compound; space group; system; theory; remark; result
InGaZnO4; P2/m; Mg on Zn's site next to a vacancy of O, with its cations ordered, on the O site with 3 In + 1 Zn neighbours at a mean 2.12 Å, net spin 1 μB at charge +1 and 0 μB at charge 0, in a metastable form at charge 0; DD-r2SCAN; "one charge is never the lowest (negative U); the pair isn't bound at some charges; such values missed their lab check"; "E_rel (q = +1, from the q = 0 geometry) 1.03 eV; Huang–Rhys factor S for relaxation in charge state +1 from the geometry of charge state 0 41; energy of the effective phonon mode at charge +1, 1D configuration coordinate for the +1/0 transition 21 meV; E_rel (q = 0, from the q = +1 geometry) 0.86 eV; Huang–Rhys factor S for relaxation in charge state 0 from the geometry of charge state +1 32; energy of the effective phonon mode at charge 0, 1D configuration coordinate for the +1/0 transition 21 meV"
H-covered 4H-SiC(0001); -; neutral B atom on Si's site, 0.98 nm² surface cell; HSE06-D3(BJ)//r2SCAN+rVV10; r2SCAN+rVV10 missed its lab check; "segregation energy from the fifth atomic layer to the top atomic layer (negative if favourable) -0.26 eV; segregation energy from the fifth to the third atomic layer (negative if favorable) 0.03 eV; segregation energy from the fifth atomic layer to the top atomic layer, with that site's H gone to the gas as ½ H2 (negative if favourable) -2.09 eV"
Ru(0001) with 1.0 F per nm² on its terrace; -; etch step *RuF + *F → RuF2(g) (the Ru is an adatom, and takes F from the terrace), 1.01 nm² cell; transition-state theory on rev-vdW-DF2//r2SCAN+rVV10; "not checked against measurements; a higher saddle may lie on the way; the products lie above the transition state"; "log10 of the first-order rate constant k (s⁻¹) for crossing the barrier at 25 °C 3.6; log10 of the first-order rate constant k (s⁻¹) for crossing the barrier at 250 °C 7.5; log10 of the first-order rate constant k (s⁻¹) for crossing the barrier at 600 °C 9.5"
near-interface oxygen vacancy in a-SiO₂/a-InGaZnO₄; -; 1.2 Å deep in the a-InGaZnO₄ layer measured from interface 2, bonded to 3 In; r2SCAN; "one site in one model; a metastable level in HSE06; the glass itself may hold the carrier; the same calculation in HSE06 missed its lab check"; thermodynamic charge-state transition energy (+1/0) measured from the valence band top of amorphous InGaZnO₄ 0.96 eV
an isolated pair of neutral Kr and La atoms; -; lowest electronic state found; scalar-relativistic r2SCAN; -; "energy spacing of the two most stable electronic configurations identified at an interatomic distance of 3.25 Å 0.02 eV; energy spacing of the two most stable electronic configurations identified at an interatomic distance of 3.5 Å 0.02 eV"
CaMgPd; Pnma; r2SCAN structure, axes b < a < c; PBEsol + Boltzmann transport with a constant mean free path; the same calculation in r2SCAN missed its lab check; "ordinary RH (B ∥ a, B → 0, 295 K) -2.15 ×10⁻¹⁰ m³/C; ordinary low-field Hall coefficient RH for B ∥ b at 295 K (negative for electrons) -0.155 ×10⁻¹⁰ m³/C; normal Hall coefficient at 295 K in a weak magnetic field parallel to c (negative for n-type conduction) -0.972 ×10⁻¹⁰ m³/C; ordinary Hall coefficient R0 in the weak-field limit at 295 K, averaged over directions (negative for electron-like carriers) -1.09 ×10⁻¹⁰ m³/C"
SiHCl₂* dissociation to SiHCl* + Cl* on the CoSi(100) surface exposing both Co and Si; -; -; RPBE//rev-vdW-DF2; not checked against measurements; reaction energy E_rxn, non-interacting separate adsorbates 0.15 eV
bare, unpassivated (0001) surface of the α polymorph of Al₂O₃; -; "C atom (in C2H6N; bonded to 3 H and N; one of 2 alike) of the adsorbed product of the step SiMe2(NMe2)2 → SiMe2(NMe2)* + NMe2*, adsorbate coverage of 0.73 per nm²"; r2SCAN on r2SCAN+rVV10 geometries; the product may have lower forms; "net Bader charge of the carbon atom in the ground state 0.44 e; final-state partial charge on C from Bader analysis, including the charge of the core hole -0.74 e; ΔN_Bader of the adsorbate (core-hole state minus ground state, overestimates charge transfer) 0.09"
CCHCHCCHC adsorbed on O-precovered Rh(111) with 6.0 O atoms per nm²; -; surface cell area 1.01 nm²; rev-vdW-DF2; -; "shortest C–Rh bond length between adsorbate and surface 1.94 Å; longest carbon-carbon bond length in the adsorbate 1.43 Å; longest intra-adsorbate C-H bond length 1.10 Å"
CH₃CH₂O/Cu(111); -; -; optB88-vdW//rev-vdW-DF2; the same calculation in rev-vdW-DF2 missed its lab check; ΔE_form with CH₄, H₂O and H₂ gases as the energy reference 1.18 eV
gas-phase GeH₂(OH₂) fragmenting into GeH(OH₂) and atomic hydrogen; -; -; r2SCAN-D4//ωB97X-D3(BJ); not checked against measurements; D_0 2.92 eV
β-Si₃N₄(0001) termination carrying 6.0 NH₂ + 6.0 NH per nm²; -; "surface N atom (bonded to H and Si, and to Zr of the adsorbate; donating an H bond to N; level with the adsorbate-free surface's top heavy atom) beside the adsorbed product of the step N-Zr(C5H5)(NMe2)2* + NH3 → N-Zr(C5H5)(NH2)(NMe2)* + HNMe2 (earlier: ZrCp(NMe2)3 binds at N-H and loses NMe2 as HNMe2), adsorbate coverage of 0.67 per nm²"; r2SCAN+rVV10; the product may have lower forms; "r(N-H) 1.02 Å; r(N-Si) 1.71 Å; distance from surface N to the bonded Zr atom of the adsorbate 2.07 Å; r(H···N) as hydrogen-bond donor 2.01 Å"